Within r²SCAN, Sr2AgCuBiAs (Cm) is found to have a mass density of 6.607 g/cm³, a mean nearest-neighbour (NN) spacing of 2.817 Å, a length of lattice vector a of 19.07 Å, a cell parameter along the b axis of 4.582 Å, a c of 7.985 Å and a lattice parameter β (conventional cell) of 114.7 deg.
The (100) surface of Ir3Pt (I4/mmm) (3.8 Å film) was studied in PBEsol, where its density of states within about 0.2 eV of the Fermi energy equals 1.846 states/eV per atom.
Within r²SCAN+D3(BJ)-ATM, Pt on the Al site (Pt_Al) in chalcopyrite CuAlS2 (I-42d) (on 1 of 8 sublattice sites) is found to have an energy of substitution of 3.8 eV.
Er substituting for In (4-fold site) in InTe (I4/mcm) (1 in 16) was studied in PBEsol, where its energy of substitution equals -2.1 eV.
Within r²SCAN, the magnesium cobalt nickel nitride MgCoNi2N (P2/m) is found to have a density of states within about 0.4 eV of the Fermi energy of 0.437 states/eV per atom, a spin polarization near the Fermi level of -33.23 % and a maximum atom-resolved spin moment of 1.501 Bohr magnetons.
Within HSE06, Se substituting for P (site 1 of 2) in LaYIr2P2O2 (P4mm) (1 in 8) is found to have an energy of substitution of 0.8 eV.
A sheet of In2SSeTe was studied in HISS (remark: doubtful), where its ionization energy equals 5.7 eV.
Within r²SCAN, the Mn-Co-Al compound Mn2Co3Al (Cmmm) is found to have a magnetic moment per atom of 1.3 Bohr magnetons per atom.
Sr4Ca2SSe3Te2 (C2/m) was studied in HSE06, where its formation energy from the elements equals -2.1 eV atom⁻¹.
Within LDA, Hf on the Zr site (Hf_Zr) in C15 ZrMo2 (Fd-3m) (on 1 of 8 sublattice sites) (remark: doubtful: it includes the strain energy of another functional's geometry) is found to have an energy of substitution of -0.1 eV.
A (0 1 0)-oriented surface of Sc2HfNiCu2Al3 (Amm2) (17.9 Å slab) was studied in HSE06, where its density of states within about 0.2 eV of the Fermi energy equals 0.420 states/eV per atom.
Within WC, a film, in (001) orientation, of yttrium gold silicide YAuSi (with a thickness of about 12 Å, orientation given in the ordered crystal's own axes) is found to have a density of states within about 0.2 eV of the Fermi energy of 0.603 states/eV per atom.